DFT results

| formula | symmetry | system | method | remark | result |
|---|---|---|---|---|---|
| HfPTe | Immm | (010) surface, 11.1 Å film | PBEsol | - | surface formation energy 0.5 J m⁻² |
| orthorhombic ZnP2O4H4 | Pmma | point defect S_O (2-fold site), 1 of 16 replaced | r²SCAN+D3(BJ) | - | substitution energy E_sub 3.0 eV |
| monoclinic KCr3S5 | C2/m | point defect Va_S× (site 4 of 5), 36-atom simulation cell | r2SCAN | not the ground state | mean outward relaxation of the nearest neighbours around the defect 0.139 Å; largest displacement of a host atom 0.173 Å |
| monoclinic Bi2STeI2 | Pm | 2D slab, 1L | LDA | - | orientationally averaged effective hole mass (harmonic average) 0.657 mₑ |